monoclinic RhSe4 (space group P2_1/c)
functional: r2SCAN+rVV10
exfoliation energy: 22.7 meV/Å²
exfoliation energy: 75 meV/atom
exfoliation energy from a better stacking: 23.8 meV/Å²
layer states at Fermi level: 0.43 per eV per atom
layer work function: 5.57 eV

hexagonal antiperovskite Ba3SbN (space group P6_3/mmc), O incorporated on the Sb sublattice
functional: r2SCAN+rVV10 with HSE06 band edges
unpaired electrons (charge +1): 0.00
unpaired electrons (charge 0): 1